When a Zn atom (bonded to 4 O at 1.96 to 2.04 Å) in InGaZnO4 (amorphous, low density, 4.75 g/cm³) (melt-quench model no. 7, without defects) is calculated with r²SCAN (remark: such values missed their lab check; a learned potential made the glass), the C_Q(⁶⁷Zn) is -13.3 MHz and the electric field gradient asymmetry parameter is 0.80.